Computed values

formula & system & theory & remark & average energy change of the reaction per molecule [eV] & reaction energy of re-inserting the least stable molecule into the layer [eV] \\
\hline
a-SiO2 (4.1 OH/nm²) & full inhibitor layer of bis(dimethylamino)dimethylsilane (bound by SiMe2(NMe2)2 + H* → SiC4H12N* + C2H7N), supercell area 1.45 nm², surface density 2.1 molecules per nm² & rev-vdW-DF2//r2SCAN+rVV10 & r2SCAN+rVV10 missed its lab check on layers' densities and losses; one patch of a glass that a learned potential made; the slab has a lower form & -1.01 & -1.10 \\
bare tungsten(110) & full inhibitor layer of FC6H4NH2 (bound by FC6H4NH2 → C6H5NF* + ½ H2), supercell area 1.48 nm², surface density 2.7 molecules per nm² & RPBE//r2SCAN+rVV10 & r2SCAN+rVV10 missed its lab check on layers' densities and losses & -0.25 & 0.19 \\